DFT results

- a single Cu adatom at a close-packed step, with Zn in every second site of its edge, of Cu(100): transition-state theory on RPBE with r2SCAN+rVV10's prefactor (remark: the same calculation in r2SCAN+rVV10 missed its lab check on barriers; the added element's arrangement is assumed) terrace diffusion hop rate per path at 25 °C 8900 s⁻¹, terrace diffusion hop rate per path at 100 °C 480000 s⁻¹, terrace diffusion hop rate per path at 250 °C 4.5e+07 s⁻¹, terrace diffusion hop rate per path at 400 °C 5.6e+08 s⁻¹
- a single Cu adatom on Mo(110) with Cu in a quarter of its top layer: r2SCAN+rVV10 (remark: not checked against measurements; the added element's arrangement is assumed) ΔE_hop, easy direction 0.436 eV
- the reaction MoH2Cp2* → MoH2(cyclo[CCHCHCHCH])(Cp)* + H* on Si-terminated tetragonal MoSi2(112) precovered with 15.7 Si per nm², 1.65 nm² cell: RPBE//rev-vdW-DF2 (remark: the barrier may be far too high, as the path may not begin at the reactant's lowest pose; the surface itself rearranges; the layer rearranges into a lower form than its reference; the search may have missed a lower arrangement of the layer; the layer is metastable; the clean surface's value is doubtful; it binds differently on the clean surface) ΔΔE_TS (covered − clean, each vs. gas phase) 0.25 eV
- alpha-quartz O₂Si (space group No. 154), substitutional Sn on the Si site adjacent to an interstitial Cu atom, charge +1, atom: O with 1 Si at 1.65 Å, 1 Cu at 1.89 Å and 1 Sn at 1.99 Å, 1.9 Å from the defect: HSE06 ΔSCF on r2SCAN geometries (remark: such values missed their lab check) O 1s binding energy shift with respect to the pristine bulk 1.15 eV
- polar orthorhombic (Pca21) ZrO2 with B on 12.5% of the cation sites and compensating vacancies on 3.12% of the O sites, stress-free, one quasi-random Zr28B4O62 cell: r2SCAN+rVV10 (remark: not checked against measurements; the polar phase is strongly distorted) lattice parameter a 5.248 Å, lattice parameter b 5.117 Å, c-axis lattice constant 5.028 Å
- cubic O₃Sc₂ (space group No. 206), substitutional Cl on the O site: DFT-HSE06 (remark: this method missed its lab check) max. stable charge state q 1 e, minimum stable charge q_min -1 e
- gaseous ZnMe(CF3), name: methyl(trifluoromethyl)zinc: ωB97M-V without VV10//ωB97X-D3(BJ) (remark: not checked against measurements) average static electronic dipole polarizability 7.88 Å3
- cristobalite-like GeSe₂ (space group No. 122), substitutional Zr on the Ge site: DFT-HSE06 dNN(Zr–Se) at q = 0 2.54 Å, Zr off-site displacement, q = 0 0.02 Å, dNN(Zr–Se) at q = -2 2.57 Å, Zr off-site displacement, q = -2 0.44 Å
- InGaZnO₄ (amorphous, low density, 4.75 g/cm³), O atom (bonded to 3 In and 1 Zn; 3.39 Å from the defect) at interstitial H (charge +1; as a hydroxyl; nearest metals In at 2.8 Å, In at 2.8 Å, Ga at 2.8 Å, In at 2.9 Å and Ga at 2.9 Å): DFT-r2SCAN (remark: not checked against measurements; a learned potential made the glass; without the cell's charged background, about 0.2 eV higher per unit of positive charge; with the core hole its sign may differ) O 1s binding energy shift in the initial-state approximation, relative to the O mean in the pristine film 0.84 eV, ΔEB(O 1s, initial state) with respect to the same site in the defect-free cell 0.27 eV
- cyclo[CH₂CH₂CH₂CH₂CH₂CH₂CHCH](ads) → cyclo[CH₂CH₂CH₂CHCH₂CH₂CHCH](ads) + H(ads) on the Al-terminated (001) surface of θ-CuAl₂: r2SCAN+rVV10//rev-vdW-DF2 (remark: the same calculation in rev-vdW-DF2 missed its lab check) activation energy from the adsorbed reactant 1.94 eV, ETS relative to the gas-phase reactant 0.55 eV
- c-In₂O₃, interstitial Pt atom: DFT-r2SCAN (remark: the spin is unsure; a lower state may be missing) number of unpaired electrons (q = +4) 0.0, number of unpaired electrons (q = +3) 1, number of unpaired electrons (q = +2) 0.0, Pt local moment for q = +3 (PAW sphere) 0.52 μB
- wurtzite-type Al₀.₇₅Sc₀.₂₅N containing Hf at 6.25% of cation sites and charge-balancing cation vacancies at 2.08% of cation sites, (0001) film, -2% epitaxial strain, one Al₃₂Sc₁₂Hf₃N₄₈ SQS supercell: r2SCAN+rVV10 mean Bader net atomic charge on aluminum 2.50 e, mean Bader net atomic charge on scandium 1.88 e, mean Bader net atomic charge on hafnium 2.35 e, mean Bader net atomic charge on nitrogen -2.28 e
- amorphous multicomponent oxide with In, Ga and Zn cations in a mole ratio of 1:1:2, Zn atom (bonded to 4 O at 1.88 to 2.07 Å), quenched structure 3, no defects: LAK on r2SCAN geometries (remark: such values missed their lab check; a learned potential made the glass) ⁶⁷Zn quadrupolar coupling constant C_Q -26.1 MHz
- dissociative electron attachment to gas-phase CHFI₂ yielding H⁻ and CFI₂: B2GP-PLYP-D3(BJ)//ωB97X-D3(BJ) (remark: not checked against measurements) 0 K thermochemical limit for the reaction 3.42 eV
- rutile GeO2 (space group P42/mnm), vacancy of O next to a vacancy of O, charge +2, atom: O with 3 Ge at 1.76 to 1.87 Å, 3.9 Å from the defect: PBEsol ΔSCF on r2SCAN geometries (remark: such values missed their lab check) O 1s binding energy shift with respect to the pristine bulk 1.11 eV
- hydrolysis of the Si–F bond in SiH(SiH₃)₂–F (a cluster model of halogen-etched silicon) in aqueous solution, model with 3 extra explicit waters, reacting associatively in pure water: LC-ωPBE-D3(BJ)/SMD//B3LYP-D4 (remark: this method missed its lab check) ΔG‡(25 °C, largest rise from reactants or any earlier minimum) 65.4 kJ mol⁻¹, log10 of the per-bond transition state theory rate in s⁻¹ at 25 °C in pure H2O 1.3